Crystal, Space group, System, Method, Remark, Result, lab value
rock-salt InP, "Fm3̄m, No. 225", -, DFT-LDA, -, bulk modulus 90 GPa, "bulk modulus 130 GPa (NaCl, high-pressure phase, extrapolated to zero pressure, ADXD)"
Cr₄Al₃, "I4/mmm, No. 139", -0.8% equibiaxial strain in (001), PBEsol+DMFT, -, largest lasting moment of a d shell in the paramagnet 0.659 μB; largest instantaneous moment of a d shell 2.137 μB; mass enhancement of the quasiparticles 1.563, -
TiIr₂Ni, "I4̄m2, No. 119", -, r2SCAN meta-GGA, -, density of states within about 0.2 eV of the Fermi level 0.967 states/eV per atom; mean Fermi velocity 2.499 10⁵ m/s, -
CH₇In₃O, "P1̄, No. 2", -, rVV10, -, energy of formation 0.2 eV/atom, -
Sr₂Ca₂Sb₂Se, "I4/mmm, No. 139", -, HSE06 hybrid DFT, -, calculated band gap 1.3 eV, -
ordered Ta₀.₅Nb₀.₅W, "Pmmm, No. 47", -, DFT-LDA, doubtful: it includes the strain energy of another functional's geometry, energy of formation 0.0 eV/atom, -
Nb₅WCo₄, "P4/mmm, No. 123", -, r2SCAN meta-GGA, -, volume 15 Å³/atom, -
ordered Sc₀.₂₅In₀.₇₅N, "P4̄3m, No. 215", -, HSE06 hybrid DFT, -, Poisson's ratio (Hill average) 0.334; longitudinal speed of sound in a polycrystal 5.989 km/s; transverse speed of sound in a polycrystal 2.992 km/s; elastic Debye temperature 403.2 K, -
C₁₀H₆Cl₂N₂S₂, "P1̄, No. 2", under 1 GPa, r2SCAN meta-GGA, -, mean electron mass 0.96 m_e, -
Mn₂Ge, "P6₃/mmc, No. 194", NM calculation, DFT-LDA, -, density of states within about 0.4 eV of the Fermi level 1.887 states/eV per atom, -
BaMg₂LaCu, "P4/mmm, No. 123", -, SevenNet-l3i5 (machine-learned potential), without LO-TO splitting, top optical phonon 287 cm-1, -
Fe₃Co₃Cu₄, "P3m1, No. 156", -, r2SCAN meta-GGA, -, density of states within about 0.2 eV of the Fermi level 0.699 states/eV per atom; spin polarisation near the Fermi level -59.46 %; largest spin moment on one atom 2.848 μB, -
BaMo₂O₄, "Imma, No. 74", -, HSE06 hybrid DFT, -, largest spin moment on one atom 2.320 μB, -
TaV₇, "I4/mmm, No. 139", under 4 GPa, PET-MAD-S 1.6 (machine-learned potential), -, volume 14 Å³/atom, -
TiRhAgSn, "F4̄3m, No. 216", -, LAK, -, energy of formation -0.2 eV/atom, -
CaPdAs, "P6̄m2, No. 187", -, r2SCAN meta-GGA, -, elastic Debye temperature 268.4 K, -